Computed values

Formula	Symmetry	Case	Method	E_f [eV]
AgAs₂CuS₂	Pmn2₁	neutral Cu-on-S antisite (Cu_S) (next to 3 Ag and 1 As), 24-atom cell, from the pure elements	PBE	2.03
MgO₃Zn₂	Pmm2	neutral O-site vacancy (V_O) (site 4 of 4), 24-atom cell, from the pure elements	PBEsol	4.89
2H-copper indium oxide	-	neutral In-site vacancy (V_In), 32-atom cell, from the pure elements	PBE	5.68
IrPt	R3̄m	neutral Pt-site vacancy (V_Pt), 32-atom cell, Ir-rich	PET-OMat-S (machine-learned potential)	1.02